[r²SCAN+rVV10] tetragonal La2RhAgBi4 (P-4m2, No. 115): perceptual lightness L* = 75, a* = 1, b* = 7, chroma (C*_ab) = 7
[r²SCAN] tetragonal SrRu2Ge2 (I4/mmm, No. 139): perceptual lightness L* = 70, a* = -2, b* = 1, chroma (C*_ab) = 2
[r²SCAN] tetragonal Ca2Pt7ZnP3 (I-4m2, No. 119): perceptual lightness L* = 79, a* = 2, b* = 4, chroma (C*_ab) = 5
[r²SCAN] tetragonal YNi4P3 (P4/mmm, No. 123): perceptual lightness L* = 73, a* = -1, b* = 5, chroma (C*_ab) = 5